Computed values

Calculations on a surface Hf atom (bonded to 8 O; 4.2 Å below the adsorbate-free surface's top heavy atom) beside reacted F2 (split into 2 × F (on Hf)) on surface-hydroxylated m-HfO2(001) (7.6 OH_br/nm²) (at a coverage of 0.95/nm²) with HSE06 ΔSCF on r²SCAN+rVV10 geometries (remark: its lab check passed, but had no case like this; its calibration, in a metal, may not carry over; other products may be lower; less sure for a transition metal in a compound) yield a binding energy E_b of the hafnium 4f7/2 level with respect to the vacuum level of the surface without adsorbates (calibrated to one measured line) of 21.65 eV.
Calculations on an O atom (bonded to 2 Ga and 1 Zn; 3.59 Å from the defect) at interstitial H (charge -1; as a hydroxyl; nearest metals Zn at 2.6 Å, Zn at 2.7 Å, In at 3.0 Å, Ga at 3.5 Å and In at 3.8 Å) in a-InGaZnO4 at a low density of 4.75 g/cm³ with DFT (r2SCAN) (remark: not checked against measurements; a learned potential made the glass; the structure isn't a minimum in HSE06; metals trap two of the electrons, and in HSE06 such forms are almost never as stable as charge +1; includes a lasting rearrangement of the glass; without the cell's charged background, about 0.2 eV higher per unit of positive charge; with the core hole its sign may differ) yield an initial-state ΔBE(O 1s) vs. the O mean in the defect-free film of 0.14 eV and an initial-state contribution to the O 1s binding energy shift, referenced to the same atom with no defect present of -0.07 eV.
Calculations on vacancy-mediated migration of Na in hexagonal Pd2Si (P-62m) (Pd-site substitutional–vacancy pair, vacancy also on the Pd site) with RPBE on r²SCAN geometries (remark: not checked against measurements; activation energies built on it missed their lab check) yield an E_m in the (001) plane of 1.01 eV, an E_m (3D), upper bound of 1.50 eV and an E_saddle,max (solute hops) − E_min (solute–vacancy pair) of 0.17 eV.
With hybrid DFT (HSE06), we obtain for a defect pair of an Y-on-Ge substitution and a N-on-O substitution in α-quartz GeO2 (lowest-energy configuration for each charge state) (remark: the pair may not be bound; energies and stresses disagree on it; not checked against measurements) a pressure coefficient of the (-1/-2) transition level relative to the valence band maximum of -107 meV/GPa and a pressure coefficient of the energy separation from the (-1/-2) level up to the CBM of 163 meV/GPa.
Calculations on a He interstitial defect in cubic Al (Fm-3m) (another low-energy configuration, He with 4 neighboring Al, 1.72 Å from the closest Al site of the perfect crystal) with DFT (r2SCAN) (remark: not checked against measurements) yield an E − E_ref (no ZPE, ref. = most stable site in r2SCAN, with He adjacent to 6 Al) of 0.09 eV.
With DFT (r2SCAN), we obtain for Se on Si's site near the interface of pseudomorphic Si0.75Ge0.25 on Si(001) (2.1 Å into the Si0.75Ge0.25 from interface 1, at a site bonded to 4 Si, Fermi level at the VBM of Si0.75Ge0.25, against trigonal Se and Si) (remark: one site in one model; not checked against measurements) a ΔH_f (q = +2) of 1.18 eV, a ΔH_f (q = +1) of 1.19 eV and a ΔH_f (q = 0) of 1.55 eV.
With r²SCAN molecular dynamics, we obtain for the Ga recoil in cubic GaP (F-43m) (struck atom bonded to 4 P, 18.8 eV transferred, single event, 144 atoms per cell, 0 K, initial momentum along [-1 -0.72 0.65], 11° off the direction to a bonded atom, P lying 2.3 Å downrange at a lateral offset of 0.5 Å) a final number of gallium vacancies (V_Ga) of 0.00, a final number of phosphorus vacancies (V_P) of 1, a residual misplaced atom count (interstitial, shifted or anti-site) of 2, a number of same-species replacements of 0.00 and a final distance of the primary recoil atom from its original lattice site of 0.6 Å.
With DFT (r2SCAN), we obtain for an N vacancy with added H near the interface of Al2SiO5 on GaN(0001) (0.8 Å into the GaN from interface 2, the N face, (000-1), of GaN against Al2SiO5) (remark: one site in one model; includes a wider rearrangement of the stack; the passivant doesn't stay bonded at the defect; its depth differs with its charge; not checked against measurements) an E_bind(H) referenced to H interstitial 5.1 Å deep in GaN, E_F at valence-band maximum of GaN, positive for binding of 1.20 eV and an energy to release H into an interstitial site 5.1 Å into GaN, Fermi level mid-gap in GaN of 1.46 eV.
With binary-encounter-Bethe (BEB) theory on G0W0 levels//ωB97X-D3(BJ), we obtain for gaseous CuCl(SMe2) (name: chloro(dimethyl sulfide)copper) (remark: not checked against measurements) a total electron-impact ionization cross section at 70 eV of 16.0 Å², a total electron-impact ionization cross section at 100 eV of 16.1 Å², a total electron-impact ionization cross section at 200 eV of 13.7 Å², a total electron-impact ionization cross section at 500 eV of 8.68 Å² and a total electron-impact ionization cross section at 1000 eV of 5.46 Å².
Calculations on a free-standing 0.46 nm diameter [110] nanowire of Pt2Si (I4/mmm) (6 atoms per repeat, as Pt4Si2) with PBEsol on rescaled r²SCAN geometries (remark: this method missed its lab check on elements' work functions; partly reconstructed from the ideal cut) yield a work function Φ of 4.85 eV.
Calculations on the reaction HBr(g) → Br(surface) + 1/2 H2(g) on initially bare Nb(110), after adsorbing 6.5 Br per nm² (0.92 nm² cell) with rev-vdW-DF2//r²SCAN+rVV10 (remark: r2SCAN+rVV10 missed its lab check) yield an integral reaction energy at this coverage, averaged from zero coverage of -2.62 eV.
Calculations on a N interstitial defect in cubic ordered Mg0.25Zn0.75Se (P-43m) (chemically ordered alloy) with DD-RSH-CAM (remark: a lower state may be missing; a charge may not be stable; the guest may have taken a host atom's site; this method missed its lab check) yield an E(+3/+1) - E_VBM of 0.01 eV and an E_CBM - E(+3/+1) of 3.37 eV.
With RPBE, we obtain for hexagonal AlTi2C (P6_3/mmc) (MAX phase, [10-10] uniaxial tension, transverse stresses relaxed) (remark: the same calculation in r2SCAN missed its lab check; in r2SCAN an instability sets in before the peak) an ideal tensile strength (first maximum of the true stress) of 26.7 GPa.
With DFT (r2SCAN), we obtain for a free-standing 0.81 nm diameter [111] nanowire of OsAl (Pm-3m) (20 atoms per repeat, as Al10Os10) (remark: not checked against measurements; partly reconstructed from the ideal cut; magnetic here, unlike the bulk, perhaps spuriously) an E − E_bulk per atom at 0 K of 1.168 eV/atom and a (E − E_bulk)/A at 0 K (A the nominal surface area) of 2.82 J/m2.
With G0W0@ωB97X-D3(BJ)//ωB97X-D3(BJ), we obtain for gaseous Rh(hfac)(CO)2 (name: dicarbonyl(hexafluoroacetylacetonato)rhodium) (remark: not checked against measurements) a vertical ionization energy from occupied level 1 (counted from the HOMO, degenerate levels as one) of 9.0 eV, a vertical ionization energy from occupied level 2 (counted from the HOMO, degenerate levels as one) of 9.6 eV, a vertical ionization energy from occupied level 3 (counted from the HOMO, degenerate levels as one) of 10.0 eV, a vertical ionization energy from occupied level 4 (counted from the HOMO, degenerate levels as one) of 10.5 eV, a vertical ionization energy from occupied level 5 (counted from the HOMO, degenerate levels as one) of 10.8 eV and a vertical ionization energy from occupied level 6 (counted from the HOMO, degenerate levels as one) of 11.5 eV.
With optB88-vdW//rev-vdW-DF2, we obtain for the reaction Si2H6* → 2 SiH3* on Si-terminated HfSi(210) (axes b < c < a) (remark: not checked against measurements; an adsorbate has partly split) a reaction energy with each species adsorbed separately of 0.00 eV.
With PBEsol on HSE06 geometries, we obtain for a defect pair of a Zn-on-Al substitution and a Mg-on-Al substitution in wurtzite AlN (charge -1, spin 1/2, about Cs symmetry, nucleus: Mg with 4 N at 2.00 to 2.07 Å, part of the defect, 2.05 Å from the atom with the most spin) a magnesium-25 quadrupole coupling constant eQV_zz/h of 7.32 MHz and a net spin within the atom's Voronoi cell of 0.008 electrons.
With hybrid DFT (HSE06), we obtain for a Ga vacancy with added 3 H near the interface of Si3N4 on the polar faces of Al0.25Ga0.75N (3.2 Å into Al0.25Ga0.75N from its metal-face (0001) plane, which forms interface 1 with Si3N4) (remark: one site in one model; a broken-symmetry spin state; not checked against measurements) a total detachment energy of 3 H to free atoms at unchanged charge state +1 of 13.82 eV.
With DFT (r2SCAN), we obtain for an O atom (bonded to 3 Ga; 3.88 Å from the defect) at interstitial H (charge -1; as a hydroxyl; nearest metals Ga at 2.4 Å, In at 2.6 Å, Ga at 2.7 Å, Ga at 2.9 Å and Ga at 2.9 Å) in In-Ga-O in the amorphous phase (In:Ga at. ratio 1:5) (remark: such values missed their lab check; a learned potential made the glass; metals trap two of the electrons, and in HSE06 such forms are almost never as stable as charge +1) a ¹⁷O NMR quadrupolar coupling parameter C_Q of 6.28 MHz and an EFG asymmetry parameter η of 0.38.
Calculations on an O atom (in C9H21O3Ti; bonded to C and Ti; one of 2 alike) of the adsorbed product of the step O-H* + Ti(OiPr)4 → O-Ti(OiPr)3* + iPrOH on surface-hydroxylated m-ZrO2(001) (7.5 OH_br/nm²) (at a coverage of 0.93/nm²) with r²SCAN ΔSCF on r²SCAN+rVV10 geometries (remark: its lab check passed, but had no case like this; the product may have lower forms) yield a binding energy E_b of the oxygen 1s level with respect to the vacuum level of the surface without adsorbates (calibrated to one measured line) of 535.81 eV, a ΔE_B(O 1s) relative to the substrate line of 0.79 eV, an O 1s CLS in the initial-state approximation, relative to the substrate peak of 0.28 eV and a ΔBE_final(O 1s) vs. substrate peak of 0.51 eV.
Calculations on Ga on Hf's site next to Ti on Hf's site in HfZrO4 (Pc) (polar orthorhombic phase, Hf and Zr in alternate (001) planes, charge 0, spin 1/2, about C1 symmetry, nucleus: Ti with 7 O at 1.85 to 2.38 Å, part of the defect, 1.85 Å from the atom with the most spin) with hybrid DFT (HSE06) (remark: transition-metal guests' couplings missed their lab check; a lower, rearranged state exists; much of the isotropic part may be the PAW potential's error; the orbital term is left out, and may be large) yield a smallest-magnitude principal value of the ⁴⁷Ti hyperfine tensor of 3.62 MHz, an intermediate-magnitude principal value of the ⁴⁷Ti hyperfine tensor of 3.76 MHz, a principal titanium-47 hyperfine parameter of greatest magnitude of 4.43 MHz and a core-polarization (CP) term of the ⁴⁷Ti contact hyperfine interaction of -1.96 MHz.
Calculations on an F atom (in C4F5; bonded to C; F-C 1.32 Å; one of 4 alike) of reacted hexafluorobutadiene (split into C4F5 (on Si) and F (on Si)) on (OH + H)/Si(100)-(2×1) (one pair per dimer, all OH on one side of the row) (at a coverage of 0.85/nm²) with PBEsol ΔSCF on r²SCAN+rVV10 geometries (remark: not checked against measurements; the surface is metastable, as it has a lower form; other products may be lower) yield a F 1s core-level shift vs. gas-phase C4F6 (F bonded to C, F–C bond length 1.31 Å) of -1.84 eV.
Calculations on interstitial K in cristobalite-like GeSe2 (I-42d) (in the growth that favours it most, with chemical potentials relative to the elements of -2.54 eV for K) with r²SCAN+rVV10 with HSE06 band edges (remark: a lower state may be missing; not checked against measurements) yield a charge-state +1 formation energy (E_F at the VB maximum) of 0.43 eV and a defect formation enthalpy with the Fermi energy at midgap of 1.61 eV.
With HSE06 on r²SCAN geometries, we obtain for an In atom (bonded to 5 O; to 6 O without the defect; 2.45 Å from the defect) at an O vacancy holding two H (charge +2; as one H on metal and a hydroxyl; the missing O was bonded to 3 In; nearest metals In at 2.2 Å, In at 2.3 Å, In at 2.4 Å, In at 3.2 Å and In at 3.2 Å) in amorphous form of In2O3 (remark: such values missed their lab check, which had only other elements; a learned potential made the glass) a ¹¹⁵In C_Q of 250 MHz.